{"formula": "LiZnBiF₆", "sg": "P3", "xc": "SevenNet-0 (machine-learned potential)", "ΔE_f [eV atom⁻¹]": -2.42}
{"formula": "CaO2", "sg": "C2/c", "xc": "RPA@r²SCAN", "ΔE_f [eV atom⁻¹]": -2.21, "experimental value": "CaO2 (I4/mmm): formation enthalpy = -157.5 kcal/mol"}
{"formula": "Na₂TeBr₄I₂", "sg": "C2/m", "xc": "optB86b-vdW", "remark": "doubtful: it includes the strain energy of another functional's geometry", "ΔE_f [eV atom⁻¹]": -1.09}
{"formula": "Ga₃Al₂N₄Sb", "sg": "R3m", "xc": "r2SCAN", "ΔE_f [eV atom⁻¹]": -0.78}
{"formula": "Li₂CdPbO₄", "sg": "I4̄2m", "xc": "HSE06", "ΔE_f [eV atom⁻¹]": -1.34}
{"formula": "KBaSF", "sg": "P4/nmm", "xc": "PET-MAD-S 1.6 (machine-learned potential)", "ΔE_f [eV atom⁻¹]": -2.58}
{"formula": "PbLaS₂F", "sg": "P4/nmm", "xc": "r²SCAN+SOC", "ΔE_f [eV atom⁻¹]": -1.99}
{"formula": "Ruddlesden-Popper Sr₃Fe₂O₆", "sg": "I4/mmm", "xc": "HSE06", "remark": "not the ground state", "ΔE_f [eV atom⁻¹]": -2.39, "experimental value": "formation enthalpy = -684.6 kcal/mol (298 K)"}
{"formula": "Ta2CuPdAl2", "sg": "C2/m", "xc": "mBEEF", "ΔE_f [eV atom⁻¹]": -0.42}
{"formula": "MgPtCuIn", "sg": "F4̄3m", "xc": "optPBE-vdW", "ΔE_f [eV atom⁻¹]": -0.41}
{"formula": "InAl3N2As2", "sg": "P3m1", "xc": "vdW-DF2", "ΔE_f [eV atom⁻¹]": -0.40}
{"formula": "HfCrN", "sg": "P4/nmm", "xc": "HSE06", "ΔE_f [eV atom⁻¹]": -0.81}